Task: estimate the HSE06 on r2SCAN geometries result for a Ga atom (bonded to 4 O and 1 H; to 4 O without the defect; 2.07 Å from the defect) at interstitial H (charge -1; as H on metal; nearest metals Ga at 1.6 Å, Ga at 2.1 Å, Zn at 3.3 Å, In at 3.3 Å and Ga at 3.3 Å) in InGaZnO4 in the amorphous phase (remark: such values missed their lab check; a learned potential made the glass; usually not the lowest form at this charge).
Answer: C_Q(⁷¹Ga) 20.3 MHz